| Compound | Space group | System | Theory | Remark | Result |
|---|---|---|---|---|---|
| IrPt3Ni3 | R-3 | (0001) surface, 8.6 Å film | PBEsol+DMFT | - | maximum long-time d-shell magnetic moment in the paramagnetic phase 0.413 Bohr magnetons; instantaneous d-shell moment (maximum over sites) 1.076 Bohr magnetons; quasiparticle mass enhancement 1.646 |
| tetragonal calcium nickel nitride | P4_2/mmc, no. 131 | - | PBEsol+DMFT | - | maximum long-time d-shell magnetic moment in the paramagnetic phase 0.187 Bohr magnetons; instantaneous d-shell moment (maximum over sites) 1.030 Bohr magnetons |
| monoclinic Hf2MoO6 | C2/m, no. 12 | - | PBEsol+DMFT | - | maximum long-time d-shell magnetic moment in the paramagnetic phase 1.774 Bohr magnetons; instantaneous d-shell moment (maximum over sites) 2.178 Bohr magnetons |
| rhombohedral ScFe6Ge4 | R-3m, no. 166 | (0001) slab, 13.1 Å thick film | PBEsol+DMFT | not the ground state | maximum long-time d-shell magnetic moment in the paramagnetic phase 1.919 Bohr magnetons; instantaneous d-shell moment (maximum over sites) 2.428 Bohr magnetons; quasiparticle mass enhancement 4.077 |
| RhPdO2 delafossite | - | - | PBEsol+DMFT | - | maximum long-time d-shell magnetic moment in the paramagnetic phase 0.137 Bohr magnetons; instantaneous d-shell moment (maximum over sites) 1.033 Bohr magnetons |
| LiNi2P2 | I4/mmm | neutral P vacancy, 25-atom cell | PBEsol+DMFT | - | maximum long-time d-shell magnetic moment in the paramagnetic phase 0.074 Bohr magnetons; instantaneous d-shell moment (maximum over sites) 1.001 Bohr magnetons |
| cubic LaCo2 | Fd-3m, no. 227 | Rh_Co, Rh doping level: 6.25% | PBEsol+DMFT | - | maximum long-time d-shell magnetic moment in the paramagnetic phase 0.401 Bohr magnetons; instantaneous d-shell moment (maximum over sites) 1.502 Bohr magnetons |
| tetragonal Nb6VPt | I4/mmm, no. 139 | - | PBEsol+DMFT | - | maximum long-time d-shell magnetic moment in the paramagnetic phase 0.363 Bohr magnetons; instantaneous d-shell moment (maximum over sites) 1.912 Bohr magnetons |
| rhombohedral BaIrRhCu | R3m, no. 160 | (11-20) slab, 6.5 Å thick film | PBEsol+DMFT | - | maximum long-time d-shell magnetic moment in the paramagnetic phase 0.172 Bohr magnetons; instantaneous d-shell moment (maximum over sites) 1.209 Bohr magnetons; quasiparticle mass enhancement 1.076 |
| rhombohedral tin disulfide | R-3m, no. 166 | Cr_Sn (site 1 of 2), 1 in every 12 substituted | PBEsol+DMFT | - | maximum long-time d-shell magnetic moment in the paramagnetic phase 3.099 Bohr magnetons; instantaneous d-shell moment (maximum over sites) 3.337 Bohr magnetons |
| tetragonal TiPtAu | I4mm, no. 107 | (110) slab, 4.7 Å thick film | PBEsol+DMFT | - | maximum long-time d-shell magnetic moment in the paramagnetic phase 0.207 Bohr magnetons; instantaneous d-shell moment (maximum over sites) 1.597 Bohr magnetons; quasiparticle mass enhancement 1.176 |
| triclinic bismuth tantalate | P-1, no. 2 | Co_Ta (site 1 of 2), 1 in every 4 substituted | PBEsol+DMFT | - | maximum long-time d-shell magnetic moment in the paramagnetic phase 1.941 Bohr magnetons; instantaneous d-shell moment (maximum over sites) 2.309 Bohr magnetons |
| cubic Cs2InCrBr6 | Fm-3m, no. 225 | O_i[0], simulation box of 30 atoms | PBEsol+DMFT | not the ground state | maximum long-time d-shell magnetic moment in the paramagnetic phase 4.058 Bohr magnetons; instantaneous d-shell moment (maximum over sites) 4.127 Bohr magnetons |
| orthorhombic RuNi2Cu2Al5 | Amm2, no. 38 | - | PBEsol+DMFT | - | maximum long-time d-shell magnetic moment in the paramagnetic phase 0.057 Bohr magnetons; instantaneous d-shell moment (maximum over sites) 1.349 Bohr magnetons; quasiparticle mass enhancement 1.088 |
| rhombohedral H4MnAs3NS6 | R3, no. 146 | C_N, 1 in every 4 substituted | PBEsol+DMFT | - | maximum long-time d-shell magnetic moment in the paramagnetic phase 4.793 Bohr magnetons; instantaneous d-shell moment (maximum over sites) 4.815 Bohr magnetons |
| tetragonal Mn2CoZn | P4mm, no. 99 | Ir_Co, 1 in every 8 substituted | PBEsol+DMFT | - | maximum long-time d-shell magnetic moment in the paramagnetic phase 2.099 Bohr magnetons; instantaneous d-shell moment (maximum over sites) 2.776 Bohr magnetons |
| tetragonal RuRh2Co | P4/mmm, no. 123 | (110) slab, 5.6 Å thick film | PBEsol+DMFT | - | maximum long-time d-shell magnetic moment in the paramagnetic phase 1.357 Bohr magnetons; instantaneous d-shell moment (maximum over sites) 1.826 Bohr magnetons; quasiparticle mass enhancement 2.558 |
| orthorhombic molybdenum tribromide | Pmmn, no. 59 | - | PBEsol+DMFT | - | maximum long-time d-shell magnetic moment in the paramagnetic phase 2.089 Bohr magnetons; instantaneous d-shell moment (maximum over sites) 2.478 Bohr magnetons |
| Co2Ni2Ru3 | Cm | - | PBEsol+DMFT | - | maximum long-time d-shell magnetic moment in the paramagnetic phase 0.609 Bohr magnetons; instantaneous d-shell moment (maximum over sites) 1.599 Bohr magnetons; quasiparticle mass enhancement 1.720 |
| cubic Sc2IrCo | Fm-3m, no. 225 | V_Sc[0], simulation box of 32 atoms | PBEsol+DMFT | - | maximum long-time d-shell magnetic moment in the paramagnetic phase 0.315 Bohr magnetons; instantaneous d-shell moment (maximum over sites) 1.474 Bohr magnetons |
| 1T-hafnium diselenide | P-3m1, no. 164 | Ru_Hf, Ru doping level: 11.1% | PBEsol+DMFT | - | maximum long-time d-shell magnetic moment in the paramagnetic phase 1.333 Bohr magnetons; instantaneous d-shell moment (maximum over sites) 1.897 Bohr magnetons |
| RhNi4 | I4/mmm | - | PBEsol+DMFT | - | maximum long-time d-shell magnetic moment in the paramagnetic phase 0.345 Bohr magnetons; instantaneous d-shell moment (maximum over sites) 1.272 Bohr magnetons; quasiparticle mass enhancement 2.101 |
| tetragonal Ni9ZnSi2 | P4/mmm, no. 123 | V_Zn[0], simulation box of 48 atoms | PBEsol+DMFT | - | maximum long-time d-shell magnetic moment in the paramagnetic phase 0.275 Bohr magnetons; instantaneous d-shell moment (maximum over sites) 1.016 Bohr magnetons |
| tetragonal MnRu5Al4 | P4/mmm, no. 123 | - | PBEsol+DMFT | - | maximum long-time d-shell magnetic moment in the paramagnetic phase 2.669 Bohr magnetons; instantaneous d-shell moment (maximum over sites) 3.058 Bohr magnetons |
| trigonal CoAgAl2 | P-3m1, no. 164 | (10-10) slab, 9.8 Å thick film | PBEsol+DMFT | - | maximum long-time d-shell magnetic moment in the paramagnetic phase 0.494 Bohr magnetons; instantaneous d-shell moment (maximum over sites) 1.436 Bohr magnetons; quasiparticle mass enhancement 1.673 |
| orthorhombic MgCrGaS4 | Imma, no. 74 | Sb_S (next to 1 Cr, 2 Ga and 1 Mg), 1 in every 16 substituted | PBEsol+DMFT | - | maximum long-time d-shell magnetic moment in the paramagnetic phase 3.268 Bohr magnetons; instantaneous d-shell moment (maximum over sites) 3.472 Bohr magnetons |
| tetragonal CaCoNiGe2 | I-4m2, no. 119 | Ir_Co, 1 in every 5 substituted | PBEsol+DMFT | - | maximum long-time d-shell magnetic moment in the paramagnetic phase 0.359 Bohr magnetons; instantaneous d-shell moment (maximum over sites) 1.417 Bohr magnetons |
| sphalerite zinc telluride | - | vanadium substituting for Zn, V doping level: 25% | PBEsol+DMFT | - | maximum long-time d-shell magnetic moment in the paramagnetic phase 2.987 Bohr magnetons; instantaneous d-shell moment (maximum over sites) 3.134 Bohr magnetons |
| orthorhombic ZrNbSb | Fmmm, no. 69 | - | PBEsol+DMFT | - | maximum long-time d-shell magnetic moment in the paramagnetic phase 0.058 Bohr magnetons; instantaneous d-shell moment (maximum over sites) 1.697 Bohr magnetons; quasiparticle mass enhancement 1.052 |
| trigonal GeBi4Te7 | P-3m1, no. 164 | Ni_Bi (site 2 of 2), 1 in every 12 substituted | PBEsol+DMFT | - | maximum long-time d-shell magnetic moment in the paramagnetic phase 0.431 Bohr magnetons; instantaneous d-shell moment (maximum over sites) 1.006 Bohr magnetons |
| rhombohedral TiZn6 | R-3m, no. 166 | - | PBEsol+DMFT | - | maximum long-time d-shell magnetic moment in the paramagnetic phase 0.327 Bohr magnetons; instantaneous d-shell moment (maximum over sites) 1.817 Bohr magnetons; quasiparticle mass enhancement 1.191 |
| NbO | Pm-3m | Mg substituting for Nb, 1 in 12 | PBEsol+DMFT | - | maximum long-time d-shell magnetic moment in the paramagnetic phase 0.110 Bohr magnetons; instantaneous d-shell moment (maximum over sites) 1.582 Bohr magnetons |